Simulation summary

hexagonal BaYbSi$_{4}$N$_{7}$ (P6$_{3}$mc, no. 186); r2SCAN shifted to the HSE06 gap; onset of direct absorption at 1 per μm 3.65 eV; calculated onset above band gap 0.06 eV; onset of direct absorption at 10 per μm 4.15 eV; direct absorption at 589 nm 0.00 per μm; efficiency of an ideal solar cell 0.5 μm thick by direct absorption 0.8 %
tetragonal silver mercury gallium sulfide AgHg$_{2}$GaS$_{4}$ (I$\bar{4}$2m, no. 121); r2SCAN; distance to the next valence band 0.08 eV
monoclinic ZnSe$_{3}$O$_{9}$ (Cc, no. 9); r2SCAN; elastic constant (C46) 3.0 GPa
monoclinic Ce$_{3}$Si$_{2}$S$_{8}$Br (C2/c, no. 15); HSE06; calculated least direct gap 3.69 eV [expt.: band gap 2.82 eV (monoclinic)]